Calculated properties

Compound; System; Theory; Result
layered hexagonal (held flat) AlN with Mg on 16.7% of the cation sites and Hf on 16.7% of the cation sites; clamped to the wurtzite phase's (0001) plane at +3% biaxial strain, one quasi-random Al32Mg8Hf8N48 cell; r²SCAN+rVV10; "mean Bader charge of Al 2.52 e; mean Bader charge of Mg 1.70 e; mean Bader charge of Hf 2.33 e; mean Bader charge of N -2.35 e"
B-La codoped zincblende AlN with 12.5% and 12.5% of the cations replaced, respectively; no applied stress, one SQS realization with cell contents Al36B6La6N48; r²SCAN+rVV10; "mean Bader charge of Al 2.48 e; mean Bader charge of La 1.81 e; mean Bader charge of B 2.23 e; mean Bader charge of N -2.37 e"
rock-salt AlN co-doped with 12.5 at.% Be and 12.5 at.% Hf (cation basis); no applied stress, one SQS realization with cell contents Al36Be6Hf6N48; r²SCAN+rVV10; "mean Bader charge of Al 2.54 e; mean Bader charge of Hf 2.41 e; mean Bader charge of Be 1.74 e; mean Bader charge of N -2.42 e"
AlN with dual cation substitution by Ca (12.5%) and Sn (12.5%) in the layered-hexagonal (h-BN-type) phase, layers held planar; no applied stress, one SQS realization with cell contents Al36Ca6Sn6N48; r²SCAN+rVV10; "mean Bader charge of Al 2.51 e; mean Bader charge of Sn 2.12 e; mean Bader charge of Ca 1.40 e; mean Bader charge of N -2.32 e"